Relaxed structures from a DFT study of interstitial O at the As core of the 90° Shockley partial in GaAs (F-43m)

They can include metastable forms and reference structures, such as a clean host or a free molecule. Learned potentials proposed many of the starting structures, and made any amorphous part.

The defect in the dipole's cell (As288Ga288O, charge -1, net moment 1 μB), relaxed in r2SCAN:
577
Lattice="19.6274 -19.6999 0.0151 21.968 19.6999 -0.0305 0 0 16.0337" pbc="T T T"
Ga 22.719 -15.993 0.008
As 22.622 -13.536 0.008
Ga 17.996 -12.709 0.01
As 10.979 -10.25 0.019
As 17.97 -10.248 0.009
As 24.879 -10.232 0.004
Ga 20.291 -9.431 0.009
As 20.331 -6.972 0.012
As 27.204 -6.983 0.008
Ga 29.508 -6.191 0.024
Ga 8.596 -6.113 0.016
Ga 15.706 -6.139 0.004
Ga 22.65 -6.144 0.011
As 8.504 -3.657 0.016
As 15.836 -3.684 0.001
As 22.786 -3.685 0.012
As 29.566 -3.729 0.042
Ga 3.811 -2.862 0.01
Ga 18.197 -2.868 0.01
Ga 25.113 -2.851 0.015
As 18.539 -0.425 0.013
Ga 1.107 0.418 0.014
Ga 20.865 0.419 0.008
As 35.433 2.822 -0.011
As 21.14 2.87 0.012
As 28.133 2.939 0.049
As 14.356 2.998 -0.004
Ga 16.638 3.747 0.008
Ga 23.471 3.71 0.023
As 30.598 6.105 0.024
As 16.71 6.181 0.009
As 23.581 6.166 0.011
Ga 19.002 6.99 0.005
Ga 25.91 6.985 0.02
Ga 32.932 6.959 -0.005
As 12.131 9.411 -0.01
As 19.023 9.437 0.001
As 25.945 9.446 0.004
Ga 14.435 10.187 0.014
Ga 21.319 10.267 -0.004
Ga 28.273 10.264 0.01
As 14.414 12.619 0.04
As 21.281 12.722 -0.016
As 28.247 12.728 -0.008
Ga 23.582 13.549 -0.015
As 3.448 -0.412 0.074
Ga 7.907 0.399 0.058
Ga 27.858 0.519 0.134
Ga 30.558 3.613 0.077
Ga 31.881 -3.024 0.166
Ga 13.882 0.617 0.277
As 32.404 -0.633 0.623
Ga 11.639 0.609 1.307
As 34.69 -0.621 1.711
Ga 12.179 -6.048 1.943
As 12.242 -3.567 1.853
As 10.965 2.931 1.898
Ga 8.701 7.015 1.948
As 16.975 -16.816 2.001
Ga 19.279 -15.983 2.01
As 19.168 -13.531 2.01
As 26.044 -13.503 1.991
Ga 14.466 -12.743 2.012
Ga 21.474 -12.711 2.01
As 14.466 -10.26 2.008
As 21.441 -10.256 2.01
As 28.304 -10.254 1.993
Ga 30.612 -9.499 2.004
Ga 9.817 -9.386 2.028
Ga 16.801 -9.431 2.015
Ga 23.744 -9.425 2.012
As 30.602 -7.071 2.016
As 16.844 -6.963 2.022
As 23.776 -6.973 2.014
As 9.83 -6.894 2.015
Ga 26.081 -6.159 2.013
Ga 19.183 -6.149 2.018
As 5.026 -3.666 2.022
As 19.317 -3.69 2.025
As 26.182 -3.704 2.024
Ga 35.114 -3.033 1.973
Ga 21.658 -2.853 2.016
Ga 14.686 -2.81 1.983
As 21.982 -0.405 2.013
Ga 17.498 0.407 2.039
Ga 24.345 0.425 1.983
Ga 39.274 0.431 1.955
As 4.235 2.875 1.997
As 17.715 2.864 2.011
As 24.63 2.881 2.021
Ga 34.137 3.573 1.993
Ga 20.017 3.697 2.017
Ga 6.489 3.756 1.961
Ga 13.209 3.818 1.973
As 34.098 6.077 1.989
As 13.269 6.236 2.004
As 20.127 6.153 2.009
As 27.076 6.179 2.036
Ga 29.436 6.947 2.042
Ga 15.575 6.978 2.012
Ga 22.435 6.99 2.014
As 15.583 9.412 2.02
As 22.472 9.448 2.003
As 29.463 9.436 2.014
Ga 17.871 10.239 2.004
Ga 24.785 10.28 2.006
As 17.833 12.686 1.994
As 24.76 12.74 1.993
Ga 20.116 13.525 1.988
Ga 27.08 13.573 1.999
As 20.007 15.978 1.969
Ga 22.285 16.82 1.972
As 21.96 19.276 1.976
Ga 32.901 -6.33 2.08
Ga 28.482 -2.891 2.055
Ga 7.346 -2.789 2.062
As 15.208 -0.401 2.064
As 28.777 -0.443 2.12
Ga 4.647 0.426 2.063
As 31.698 2.781 2.111
Ga 26.987 3.721 2.074
As 32.884 -3.915 2.164
As 7.03 -0.336 2.203
Ga 31.083 0.392 2.386
As 11.753 -0.361 3.636
Ga 35.696 0.406 3.843
Ga 11.192 -2.75 3.914
As 38.084 -0.429 3.896
Ga 9.855 3.803 3.927
As 9.844 6.234 3.944
As 20.436 -16.82 4.012
Ga 22.728 -15.991 4.019
As 15.671 -13.545 4.01
As 22.618 -13.54 4.015
Ga 17.994 -12.718 4.013
Ga 24.91 -12.714 4.01
As 10.98 -10.261 4.024
As 17.971 -10.259 4.014
As 24.869 -10.267 4.012
Ga 27.165 -9.462 4.003
Ga 13.302 -9.387 4.004
Ga 20.291 -9.438 4.014
As 20.332 -6.981 4.016
As 27.168 -7.028 4.016
As 13.324 -6.898 3.983
Ga 29.47 -6.281 4.019
Ga 15.681 -6.109 4.023
Ga 22.646 -6.147 4.017
Ga 8.674 -5.998 4.026
As 29.494 -3.867 4.032
As 36.239 -3.768 4.005
As 22.77 -3.693 4.019
As 15.779 -3.644 4.034
As 8.7 -3.49 4.03
Ga 3.786 -2.874 4.014
Ga 18.163 -2.851 4.024
Ga 25.086 -2.858 4.03
As 3.442 -0.419 4.014
As 25.373 -0.411 4.028
Ga 1.125 0.424 3.989
Ga 20.859 0.42 4.037
As 14.283 2.865 3.96
As 21.147 2.872 4.02
As 35.404 2.851 3.978
As 7.571 3 3.99
Ga 16.579 3.676 4.008
Ga 23.478 3.706 4.023
Ga 37.74 3.695 3.968
As 16.683 6.13 4.013
As 23.591 6.17 4.015
Ga 32.934 6.942 4.004
Ga 12.135 7.017 4.004
Ga 18.98 6.958 4.011
Ga 25.916 7.015 4.029
As 12.129 9.443 4.008
As 19.012 9.411 4.004
As 25.964 9.48 4.012
Ga 14.441 10.189 4.031
Ga 21.308 10.252 4.006
Ga 28.301 10.307 4.01
As 21.273 12.708 3.993
As 28.307 12.791 3.997
Ga 16.688 13.483 4.003
Ga 23.572 13.538 3.993
As 23.457 15.991 3.979
Ga 18.852 16.819 3.964
As 18.513 -0.408 4.085
Ga 14.052 0.392 4.051
Ga 27.706 0.376 4.12
As 28.139 2.832 4.071
Ga 30.558 3.598 4.125
As 30.593 6.092 4.069
As 14.426 12.614 4.058
Ga 31.748 -3.035 4.151
Ga 8.07 0.611 4.289
As 31.346 -0.669 4.569
Ga 10.307 0.6 5.329
As 34.848 -0.477 5.915
Ga 39.248 0.419 5.918
As 10.937 2.923 5.907
As 16.953 -16.824 6.007
Ga 19.265 -15.996 6.015
As 19.158 -13.54 6.02
As 26.043 -13.501 6.027
Ga 14.5 -12.707 6.015
Ga 21.467 -12.72 6.02
As 21.434 -10.263 6.021
As 28.31 -10.257 6.004
As 14.481 -10.237 6.004
Ga 30.612 -9.478 6.027
Ga 9.816 -9.392 6.028
Ga 16.813 -9.425 6.016
Ga 23.736 -9.433 6.014
As 16.853 -6.966 6.013
As 23.764 -6.983 6.022
As 30.608 -7.05 6.031
As 9.828 -6.9 6.027
Ga 19.187 -6.153 6.018
Ga 26.069 -6.174 6.02
Ga 12.175 -6.052 6.008
As 5 -3.696 6.011
As 19.314 -3.699 6.017
As 26.161 -3.73 6.031
As 12.229 -3.565 6.007
Ga 21.649 -2.864 6.021
Ga 28.449 -2.902 6.005
Ga 35.09 -2.942 5.996
Ga 7.307 -2.809 6.013
As 28.95 -0.525 5.98
As 21.963 -0.416 6.034
Ga 24.278 0.436 6.026
As 4.231 2.88 6.011
As 17.691 2.86 6.021
As 24.615 2.884 6.031
Ga 13.23 3.708 5.973
Ga 20.007 3.685 6.019
Ga 26.975 3.711 6.042
Ga 34.213 3.675 6.024
Ga 6.495 3.759 6.019
As 20.12 6.145 6.017
As 34.148 6.143 6.005
As 13.257 6.156 5.99
As 27.069 6.173 6.031
Ga 15.556 6.948 6.016
Ga 8.708 7.005 5.965
Ga 22.431 6.979 6.016
Ga 29.417 6.973 6.045
As 15.58 9.387 6.028
As 22.467 9.438 6.01
As 29.455 9.452 6.021
Ga 17.87 10.218 6.006
Ga 24.778 10.271 6.014
As 17.842 12.664 5.995
As 24.749 12.727 6
Ga 20.117 13.531 5.993
Ga 27.067 13.551 5.995
As 20.011 15.988 5.973
Ga 22.29 16.83 5.981
As 21.976 19.289 5.959
Ga 32.906 -6.291 6.072
As 32.881 -3.865 6.121
Ga 14.641 -2.783 6.061
As 6.749 -0.399 6.093
Ga 4.469 0.417 6.052
Ga 17.318 0.415 6.082
As 31.895 2.792 6.129
As 14.925 -0.333 6.204
Ga 32.59 0.401 6.331
As 10.197 -0.387 7.638
Ga 10.815 -2.774 7.914
Ga 27.755 0.399 7.906
Ga 35.952 0.39 7.885
Ga 9.87 3.77 7.928
As 20.427 -16.823 8.022
Ga 22.718 -15.994 8.025
As 15.676 -13.532 8.023
As 22.621 -13.537 8.024
Ga 17.997 -12.71 8.026
Ga 24.903 -12.677 8.018
As 10.976 -10.256 8.035
As 17.967 -10.25 8.026
As 24.878 -10.234 8.019
Ga 13.31 -9.419 8.013
Ga 20.287 -9.434 8.025
Ga 27.183 -9.434 8.008
As 20.322 -6.977 8.029
As 27.205 -6.989 8.019
As 13.353 -6.945 7.991
Ga 22.638 -6.151 8.026
Ga 29.509 -6.201 8.031
Ga 8.596 -6.114 8.033
Ga 15.702 -6.141 8.02
As 29.561 -3.752 8.018
As 36.246 -3.8 7.977
As 8.504 -3.657 8.033
As 15.83 -3.686 8.018
As 22.755 -3.696 8.032
Ga 3.811 -2.862 8.027
Ga 18.19 -2.871 8.027
Ga 25.07 -2.857 8.02
As 18.524 -0.427 8.03
As 25.392 -0.414 8.014
As 38.245 -0.437 7.965
Ga 1.107 0.418 8.033
Ga 20.843 0.421 8.022
As 28.147 2.845 8.027
As 35.441 2.823 8.007
As 7.626 2.88 7.999
As 21.136 2.87 8.028
As 14.355 2.997 8.013
Ga 16.638 3.745 8.024
Ga 23.469 3.707 8.03
Ga 37.749 3.71 7.996
As 30.592 6.091 8.037
As 9.839 6.203 7.963
As 16.71 6.179 8.025
As 23.579 6.165 8.027
Ga 12.139 6.972 7.991
Ga 19.002 6.989 8.021
Ga 25.907 6.987 8.034
Ga 32.928 6.95 8.009
As 12.137 9.4 7.995
As 19.023 9.436 8.017
As 25.943 9.447 8.022
Ga 14.436 10.188 8.029
Ga 21.318 10.267 8.012
Ga 28.272 10.263 8.026
As 21.281 12.722 8.001
As 28.246 12.728 8.009
Ga 16.695 13.459 7.993
Ga 23.581 13.551 8.003
As 23.474 16.005 7.989
Ga 18.861 16.798 7.983
As 3.448 -0.412 8.091
Ga 7.907 0.399 8.074
Ga 30.559 3.595 8.08
As 14.418 12.62 8.054
Ga 31.87 -3.032 8.173
Ga 13.884 0.615 8.293
As 32.425 -0.641 8.616
Ga 11.64 0.608 9.324
As 34.7 -0.621 9.727
As 12.241 -3.568 9.871
As 28.753 -0.46 9.939
As 10.966 2.93 9.915
As 16.978 -16.815 10.021
Ga 19.281 -15.984 10.029
As 19.167 -13.531 10.028
As 26.043 -13.506 10.006
Ga 14.464 -12.747 10.028
Ga 21.474 -12.713 10.027
As 14.463 -10.263 10.025
As 21.439 -10.258 10.026
As 28.305 -10.261 10.006
Ga 30.62 -9.526 10.011
Ga 9.815 -9.39 10.044
Ga 16.798 -9.434 10.032
Ga 23.742 -9.43 10.027
As 30.617 -7.105 10.006
As 16.839 -6.966 10.04
As 23.772 -6.978 10.027
As 9.828 -6.897 10.032
Ga 19.176 -6.154 10.035
Ga 26.079 -6.17 10.021
Ga 12.178 -6.05 9.961
As 5.026 -3.666 10.04
As 19.303 -3.695 10.046
As 26.171 -3.714 10.018
Ga 35.124 -3.033 9.988
Ga 21.639 -2.859 10.036
Ga 28.477 -2.927 10.015
Ga 14.684 -2.811 10.002
As 21.927 -0.409 10.043
Ga 24.265 0.432 10.011
Ga 39.285 0.433 9.984
As 4.234 2.873 10.014
As 17.713 2.863 10.03
As 24.621 2.878 10.034
Ga 34.146 3.568 10.008
Ga 20.015 3.696 10.034
Ga 26.994 3.687 10.039
Ga 6.489 3.754 9.977
Ga 13.209 3.817 9.991
As 34.095 6.071 10.005
As 13.268 6.235 10.021
As 20.126 6.153 10.027
As 27.078 6.155 10.036
Ga 8.701 7.009 9.963
Ga 15.574 6.977 10.029
Ga 22.433 6.99 10.029
As 15.583 9.41 10.036
As 22.471 9.448 10.02
As 29.461 9.43 10.028
Ga 17.871 10.237 10.022
Ga 24.784 10.28 10.023
As 17.835 12.684 10.013
As 24.76 12.74 10.011
Ga 20.118 13.523 10.007
Ga 27.079 13.573 10.015
As 20.011 15.976 9.99
Ga 22.287 16.819 9.992
As 21.967 19.276 10
Ga 32.907 -6.336 10.095
Ga 7.346 -2.789 10.079
As 15.206 -0.401 10.085
Ga 4.647 0.425 10.08
Ga 17.496 0.407 10.062
As 31.698 2.767 10.124
Ga 29.433 6.939 10.051
As 32.891 -3.916 10.169
As 7.031 -0.336 10.22
Ga 31.035 0.381 10.322
As 11.752 -0.362 11.654
Ga 11.192 -2.75 11.932
As 38.079 -0.43 11.916
Ga 35.69 0.405 11.865
Ga 27.645 0.464 11.876
Ga 9.855 3.802 11.944
As 20.436 -16.822 12.031
Ga 22.728 -15.993 12.036
As 15.67 -13.545 12.028
As 22.616 -13.543 12.032
Ga 17.994 -12.719 12.03
Ga 24.908 -12.721 12.026
As 10.979 -10.263 12.041
As 17.97 -10.259 12.031
As 24.864 -10.276 12.028
Ga 27.16 -9.479 12.017
Ga 13.302 -9.389 12.021
Ga 20.291 -9.439 12.031
As 20.331 -6.982 12.033
As 27.16 -7.047 12.025
As 13.323 -6.899 12.001
Ga 29.479 -6.366 12.007
Ga 15.68 -6.111 12.042
Ga 22.646 -6.149 12.03
Ga 8.674 -5.999 12.043
As 29.496 -3.959 11.974
As 36.239 -3.769 12.023
As 22.771 -3.693 12.033
As 8.7 -3.491 12.047
Ga 3.787 -2.874 12.032
Ga 18.16 -2.852 12.048
Ga 25.091 -2.869 12.022
As 3.445 -0.42 12.034
As 25.358 -0.412 12.024
Ga 1.129 0.424 12.011
As 14.282 2.867 11.979
As 21.146 2.873 12.038
As 35.405 2.851 11.998
As 7.57 2.999 12.007
Ga 16.578 3.676 12.027
Ga 23.476 3.712 12.035
Ga 37.742 3.696 11.987
As 16.682 6.13 12.03
As 9.844 6.233 11.961
As 23.591 6.173 12.031
Ga 32.935 6.942 12.02
Ga 12.136 7.014 12.023
Ga 18.98 6.958 12.029
Ga 25.92 7.002 12.034
As 12.129 9.44 12.027
As 19.012 9.41 12.022
As 25.966 9.47 12.024
Ga 14.441 10.185 12.047
Ga 21.308 10.251 12.024
Ga 28.301 10.304 12.024
As 21.273 12.707 12.012
As 28.307 12.789 12.013
Ga 16.689 13.481 12.021
Ga 23.573 13.537 12.012
As 23.459 15.99 11.998
Ga 18.852 16.819 11.982
As 15.777 -3.645 12.054
As 18.505 -0.408 12.114
Ga 14.05 0.393 12.071
Ga 20.846 0.422 12.076
As 28.141 2.862 12.079
Ga 30.574 3.601 12.135
As 30.593 6.092 12.082
As 14.427 12.611 12.074
Ga 31.733 -3.114 12.161
Ga 8.07 0.611 12.306
As 31.292 -0.711 12.559
Ga 10.307 0.6 13.346
As 29.018 -0.768 13.493
As 34.776 -0.478 13.911
Ga 39.243 0.419 13.936
As 10.937 2.923 13.925
As 16.953 -16.824 14.025
Ga 19.265 -15.996 14.033
As 19.157 -13.54 14.037
As 26.042 -13.502 14.044
Ga 14.498 -12.708 14.032
Ga 21.466 -12.721 14.038
As 21.432 -10.265 14.038
As 28.308 -10.258 14.022
As 14.482 -10.237 14.022
Ga 30.61 -9.482 14.049
Ga 9.816 -9.392 14.045
Ga 16.814 -9.425 14.033
Ga 23.734 -9.44 14.031
As 16.856 -6.965 14.03
As 23.76 -6.99 14.036
As 9.828 -6.9 14.044
Ga 19.192 -6.151 14.036
Ga 26.066 -6.198 14.034
Ga 12.175 -6.052 14.026
As 5.001 -3.697 14.028
As 19.325 -3.697 14.036
As 26.149 -3.749 14.034
As 12.228 -3.565 14.025
Ga 28.481 -3.124 13.992
Ga 21.663 -2.861 14.041
Ga 35.081 -2.94 14.008
Ga 7.307 -2.809 14.03
As 4.231 2.879 14.029
As 17.692 2.861 14.039
As 24.609 2.89 14.048
Ga 13.228 3.711 13.992
Ga 20.009 3.687 14.038
Ga 34.208 3.672 14.041
Ga 6.496 3.758 14.037
As 20.121 6.147 14.035
As 34.144 6.142 14.023
As 13.255 6.16 14.012
As 27.072 6.173 14.044
Ga 15.555 6.949 14.034
Ga 8.707 7.003 13.983
Ga 22.432 6.98 14.035
As 15.579 9.387 14.046
As 22.468 9.438 14.027
As 29.456 9.452 14.036
Ga 17.869 10.218 14.024
Ga 24.782 10.265 14.027
As 17.841 12.664 14.013
As 24.751 12.723 14.015
Ga 20.117 13.53 14.011
Ga 27.068 13.549 14.012
As 20.01 15.988 13.991
Ga 22.289 16.83 13.998
As 21.973 19.289 13.977
As 30.603 -7.052 14.055
Ga 32.905 -6.304 14.089
As 32.876 -3.875 14.144
Ga 14.64 -2.782 14.081
As 6.75 -0.4 14.111
As 21.995 -0.414 14.055
Ga 4.472 0.417 14.07
Ga 17.315 0.417 14.108
Ga 24.319 0.442 14.052
As 31.881 2.8 14.148
Ga 26.959 3.712 14.066
Ga 29.421 6.973 14.063
As 14.923 -0.332 14.225
Ga 32.507 0.404 14.389
O 29.259 0.09 14.996
As 10.197 -0.387 15.655
Ga 10.815 -2.774 15.931
Ga 35.912 0.382 15.883
Ga 9.87 3.772 15.945
As 20.427 -16.823 16.039
As 15.674 -13.532 16.04
Ga 24.904 -12.675 16.036
Ga 13.313 -9.415 16.03
Ga 27.184 -9.431 16.026
As 13.356 -6.942 16.008
As 36.236 -3.796 15.992
As 25.516 -0.405 15.999
As 38.216 -0.436 15.971
As 7.626 2.88 16.017
Ga 37.743 3.708 16.012
As 9.838 6.205 15.982
Ga 12.136 6.98 16.013
Ga 16.69 13.462 16.009
As 23.474 16.004 16.005
Ga 18.853 16.8 15.996
